Simulation summary

gas-phase reaction WOCl4(PMe3) → WOCl4 + PMe3 by a collision-limit estimate on PBE0-D3(BJ) (remark: not checked against measurements) => log10 of an upper bound on the high-pressure rate constant in s⁻¹ at 200 °C 6.5, log10 of an upper bound on the high-pressure rate constant in s⁻¹ at 300 °C 8.6, log10 of an upper bound on the high-pressure rate constant in s⁻¹ at 400 °C 10.0
gas-phase reaction Ru(C5Me5)2 → Ru(C5Me5) + C5Me5 by a collision-limit estimate on ωB97M-V//PBE0-D3(BJ) (remark: not checked against measurements) => log10 of an upper bound on the high-pressure rate constant in s⁻¹ at 200 °C -41.3, log10 of an upper bound on the high-pressure rate constant in s⁻¹ at 300 °C -29.9, log10 of an upper bound on the high-pressure rate constant in s⁻¹ at 400 °C -21.9
gas-phase reaction GeMe3(hfac) → GeMe3 + hfac, hfac: hexafluoroacetylacetonato by a collision-limit estimate on ωB97M-V//PBE0-D3(BJ) (remark: not checked against measurements) => log10 of an upper bound on the high-pressure rate constant in s⁻¹ at 200 °C -20.6, log10 of an upper bound on the high-pressure rate constant in s⁻¹ at 300 °C -13.4, log10 of an upper bound on the high-pressure rate constant in s⁻¹ at 400 °C -8.4
gas-phase reaction MoF5(NEtMe) → MoF5 + NEtMe by a collision-limit estimate on ωB97M-V//PBE0-D3(BJ) (remark: not checked against measurements; unsure, as CCSD(T) disagrees) => log10 of an upper bound on the high-pressure rate constant in s⁻¹ at 200 °C 0.2, log10 of an upper bound on the high-pressure rate constant in s⁻¹ at 300 °C 3.6, log10 of an upper bound on the high-pressure rate constant in s⁻¹ at 400 °C 6.1
gas-phase reaction CoI(CO)4 → CoI(CO)3 + CO by a collision-limit estimate on r2SCAN-D4//PBE0-D3(BJ) (remark: not checked against measurements; a ground state's spin is unsure) => log10 of an upper bound on the high-pressure rate constant in s⁻¹ at 200 °C 9.2, log10 of an upper bound on the high-pressure rate constant in s⁻¹ at 300 °C 10.9, log10 of an upper bound on the high-pressure rate constant in s⁻¹ at 400 °C 12.1
gas-phase reaction GaCl2(hmds) → GaCl2 + hmds, hmds: bis(trimethylsilyl)amido by a collision-limit estimate on r2SCAN-D4//PBE0-D3(BJ) (remark: not checked against measurements) => log10 of an upper bound on the high-pressure rate constant in s⁻¹ at 200 °C -18.7, log10 of an upper bound on the high-pressure rate constant in s⁻¹ at 300 °C -11.8, log10 of an upper bound on the high-pressure rate constant in s⁻¹ at 400 °C -7.0
the gas-phase reaction GaH2(OMe) → GaH(OMe) + H by a collision-limit estimate on CCSD(T)//PBE0-D3(BJ) (remark: not checked against measurements) => log10 of an upper bound on the high-pressure rate constant in s⁻¹ at 200 °C -20.5, log10 of an upper bound on the high-pressure rate constant in s⁻¹ at 300 °C -14.0, log10 of an upper bound on the high-pressure rate constant in s⁻¹ at 400 °C -9.5
gas-phase reaction Si(nPr)4 → Si(nPr)3 + nPr by a collision-limit estimate on PBE0-D3(BJ) (remark: not checked against measurements) => log10 of an upper bound on the high-pressure rate constant in s⁻¹ at 200 °C -17.8, log10 of an upper bound on the high-pressure rate constant in s⁻¹ at 300 °C -10.9, log10 of an upper bound on the high-pressure rate constant in s⁻¹ at 400 °C -6.1
gas-phase reaction SnH3(SH) → SnH3 + SH by a collision-limit estimate on CCSD(T)//PBE0-D3(BJ) (remark: not checked against measurements) => log10 of an upper bound on the high-pressure rate constant in s⁻¹ at 200 °C -16.5, log10 of an upper bound on the high-pressure rate constant in s⁻¹ at 300 °C -10.7, log10 of an upper bound on the high-pressure rate constant in s⁻¹ at 400 °C -6.6
gas-phase reaction HfCl3(NMe2) → HfCl3 + NMe2 by a collision-limit estimate on PBE0-D3(BJ) (remark: not checked against measurements) => log10 of an upper bound on the high-pressure rate constant in s⁻¹ at 200 °C -23.9, log10 of an upper bound on the high-pressure rate constant in s⁻¹ at 300 °C -16.4, log10 of an upper bound on the high-pressure rate constant in s⁻¹ at 400 °C -11.2
the gas-phase reaction Cu(nacnac)(NMe3) → Cu(nacnac) + NMe3, nacnac: N,N'-dimethyl-2,4-pentanediiminato by a collision-limit estimate on CCSD(T)//PBE0-D3(BJ) (remark: not checked against measurements) => log10 of an upper bound on the high-pressure rate constant in s⁻¹ at 200 °C 8.7, log10 of an upper bound on the high-pressure rate constant in s⁻¹ at 300 °C 10.4, log10 of an upper bound on the high-pressure rate constant in s⁻¹ at 400 °C 11.6
gas-phase reaction BiH3 → BiH2 + H by a collision-limit estimate on CCSD(T)//PBE0-D3(BJ) (remark: not checked against measurements) => log10 of an upper bound on the high-pressure rate constant in s⁻¹ at 200 °C -10.5, log10 of an upper bound on the high-pressure rate constant in s⁻¹ at 300 °C -5.7, log10 of an upper bound on the high-pressure rate constant in s⁻¹ at 400 °C -2.4
gas-phase reaction LaCl2 → LaCl + Cl by a collision-limit estimate on CCSD(T)//PBE0-D3(BJ) (remark: not checked against measurements; a ground state's spin is unsure) => log10 of an upper bound on the high-pressure rate constant in s⁻¹ at 200 °C -38.0, log10 of an upper bound on the high-pressure rate constant in s⁻¹ at 300 °C -28.7, log10 of an upper bound on the high-pressure rate constant in s⁻¹ at 400 °C -22.1
the gas-phase reaction Cu(hfac)(C2Me2) → Cu(hfac) + butyne, C2Me2: 2-butyne, butyne: 2-butyne, hfac: hexafluoroacetylacetonato by a collision-limit estimate on PBE0-D3(BJ) (remark: not checked against measurements) => log10 of an upper bound on the high-pressure rate constant in s⁻¹ at 200 °C -0.4, log10 of an upper bound on the high-pressure rate constant in s⁻¹ at 300 °C 2.9, log10 of an upper bound on the high-pressure rate constant in s⁻¹ at 400 °C 5.3
gas-phase reaction W(CO)5(N2) → W(CO)5 + N2 by a collision-limit estimate on CCSD(T)//PBE0-D3(BJ) (remark: not checked against measurements) => log10 of an upper bound on the high-pressure rate constant in s⁻¹ at 200 °C 7.2, log10 of an upper bound on the high-pressure rate constant in s⁻¹ at 300 °C 9.0, log10 of an upper bound on the high-pressure rate constant in s⁻¹ at 400 °C 10.2
the gas-phase reaction BCl2(OH) → BCl(OH) + Cl by a collision-limit estimate on PBE0-D3(BJ) (remark: not checked against measurements) => log10 of an upper bound on the high-pressure rate constant in s⁻¹ at 200 °C -37.5, log10 of an upper bound on the high-pressure rate constant in s⁻¹ at 300 °C -28.0, log10 of an upper bound on the high-pressure rate constant in s⁻¹ at 400 °C -21.4
the gas-phase reaction AlH(NMe2)2 → AlH(NMe2) + NMe2 by a collision-limit estimate on ωB97M-V//PBE0-D3(BJ) (remark: not checked against measurements) => log10 of an upper bound on the high-pressure rate constant in s⁻¹ at 200 °C -23.3, log10 of an upper bound on the high-pressure rate constant in s⁻¹ at 300 °C -15.8, log10 of an upper bound on the high-pressure rate constant in s⁻¹ at 400 °C -10.5
the gas-phase reaction Si(NEtMe)(OMe)3 → Si(OMe)3 + NEtMe by a collision-limit estimate on PBE0-D3(BJ) (remark: not checked against measurements) => log10 of an upper bound on the high-pressure rate constant in s⁻¹ at 200 °C -24.1, log10 of an upper bound on the high-pressure rate constant in s⁻¹ at 300 °C -16.3, log10 of an upper bound on the high-pressure rate constant in s⁻¹ at 400 °C -10.9
gas-phase reaction SiF3Cl → SiF3 + Cl by a collision-limit estimate on CCSD(T)//PBE0-D3(BJ) (remark: not checked against measurements) => log10 of an upper bound on the high-pressure rate constant in s⁻¹ at 200 °C -36.7, log10 of an upper bound on the high-pressure rate constant in s⁻¹ at 300 °C -27.3, log10 of an upper bound on the high-pressure rate constant in s⁻¹ at 400 °C -20.7
gas-phase reaction SiH2F2 → SiH2F + F by a collision-limit estimate on PBE0-D3(BJ) (remark: not checked against measurements) => log10 of an upper bound on the high-pressure rate constant in s⁻¹ at 200 °C -52.5, log10 of an upper bound on the high-pressure rate constant in s⁻¹ at 300 °C -40.3, log10 of an upper bound on the high-pressure rate constant in s⁻¹ at 400 °C -31.7
gas-phase reaction BMe2(CH2tBu) → BMe2 + CH2tBu by a collision-limit estimate on ωB97M-V//PBE0-D3(BJ) (remark: not checked against measurements) => log10 of an upper bound on the high-pressure rate constant in s⁻¹ at 200 °C -26.1, log10 of an upper bound on the high-pressure rate constant in s⁻¹ at 300 °C -17.9, log10 of an upper bound on the high-pressure rate constant in s⁻¹ at 400 °C -12.2
gas-phase reaction Zr(OH)4 → Zr(OH)3 + OH by a collision-limit estimate on ωB97M-V//PBE0-D3(BJ) (remark: not checked against measurements) => log10 of an upper bound on the high-pressure rate constant in s⁻¹ at 200 °C -40.8, log10 of an upper bound on the high-pressure rate constant in s⁻¹ at 300 °C -30.9, log10 of an upper bound on the high-pressure rate constant in s⁻¹ at 400 °C -23.9
the gas-phase reaction Si(iBu)4 → Si(iBu)3 + iBu by a collision-limit estimate on PBE0-D3(BJ) (remark: not checked against measurements) => log10 of an upper bound on the high-pressure rate constant in s⁻¹ at 200 °C -16.4, log10 of an upper bound on the high-pressure rate constant in s⁻¹ at 300 °C -9.7, log10 of an upper bound on the high-pressure rate constant in s⁻¹ at 400 °C -5.0
gas-phase reaction NH2F → NHF + H by a collision-limit estimate on PBE0-D3(BJ) (remark: not checked against measurements) => log10 of an upper bound on the high-pressure rate constant in s⁻¹ at 200 °C -23.3, log10 of an upper bound on the high-pressure rate constant in s⁻¹ at 300 °C -16.3, log10 of an upper bound on the high-pressure rate constant in s⁻¹ at 400 °C -11.3
the gas-phase reaction ReO3I → ReO3 + I by a collision-limit estimate on r2SCAN-D4//PBE0-D3(BJ) (remark: not checked against measurements) => log10 of an upper bound on the high-pressure rate constant in s⁻¹ at 200 °C -15.5, log10 of an upper bound on the high-pressure rate constant in s⁻¹ at 300 °C -9.9, log10 of an upper bound on the high-pressure rate constant in s⁻¹ at 400 °C -6.0
the gas-phase reaction Mn(triaz)2 → Mn(triaz) + triaz, triaz: 1,3-diisopropyltriazenido by a collision-limit estimate on r2SCAN-D4//PBE0-D3(BJ) (remark: not checked against measurements) => log10 of an upper bound on the high-pressure rate constant in s⁻¹ at 200 °C -18.8, log10 of an upper bound on the high-pressure rate constant in s⁻¹ at 300 °C -11.8, log10 of an upper bound on the high-pressure rate constant in s⁻¹ at 400 °C -6.9
the gas-phase reaction Sb(SiMe3)Cl2 → SbCl2 + SiMe3 by a collision-limit estimate on r2SCAN-D4//PBE0-D3(BJ) (remark: not checked against measurements) => log10 of an upper bound on the high-pressure rate constant in s⁻¹ at 200 °C -6.2, log10 of an upper bound on the high-pressure rate constant in s⁻¹ at 300 °C -1.7, log10 of an upper bound on the high-pressure rate constant in s⁻¹ at 400 °C 1.3
gas-phase reaction [ZnHI]2 → 2 ZnHI by a collision-limit estimate on ωB97M-V//PBE0-D3(BJ) (remark: not checked against measurements) => log10 of an upper bound on the high-pressure rate constant in s⁻¹ at 200 °C 9.7, log10 of an upper bound on the high-pressure rate constant in s⁻¹ at 300 °C 10.9, log10 of an upper bound on the high-pressure rate constant in s⁻¹ at 400 °C 11.8
gas-phase reaction Cu(hfac)(py) → Cu(hfac) + pyridine, hfac: hexafluoroacetylacetonato, py: pyridine by a collision-limit estimate on r2SCAN-D4//PBE0-D3(BJ) (remark: not checked against measurements) => log10 of an upper bound on the high-pressure rate constant in s⁻¹ at 200 °C -0.6, log10 of an upper bound on the high-pressure rate constant in s⁻¹ at 300 °C 2.8, log10 of an upper bound on the high-pressure rate constant in s⁻¹ at 400 °C 5.1
gas-phase reaction InH2(hmds) → InH2 + hmds, hmds: bis(trimethylsilyl)amido by a collision-limit estimate on ωB97M(2)//PBE0-D3(BJ) (remark: not checked against measurements) => log10 of an upper bound on the high-pressure rate constant in s⁻¹ at 200 °C -19.7, log10 of an upper bound on the high-pressure rate constant in s⁻¹ at 300 °C -13.0, log10 of an upper bound on the high-pressure rate constant in s⁻¹ at 400 °C -8.2
gas-phase reaction SnF4(NH3) → SnF4 + NH3 by a collision-limit estimate on ωB97M-V//PBE0-D3(BJ) (remark: not checked against measurements) => log10 of an upper bound on the high-pressure rate constant in s⁻¹ at 200 °C 4.3, log10 of an upper bound on the high-pressure rate constant in s⁻¹ at 300 °C 6.5, log10 of an upper bound on the high-pressure rate constant in s⁻¹ at 400 °C 8.0
gas-phase reaction SeMe(NMe2) → SeMe + NMe2 by a collision-limit estimate on ωB97M-V//PBE0-D3(BJ) (remark: not checked against measurements) => log10 of an upper bound on the high-pressure rate constant in s⁻¹ at 200 °C -2.6, log10 of an upper bound on the high-pressure rate constant in s⁻¹ at 300 °C 1.1, log10 of an upper bound on the high-pressure rate constant in s⁻¹ at 400 °C 3.7